We ran WC on a 2D sheet of HfRe2S3Se3 (remark: doubtful: it includes the strain energy of another functional's geometry) and found that its mixing enthalpy ΔH_mix with respect to HfSSe and ReSSe in the same 2D structure is -221.9 meV/atom.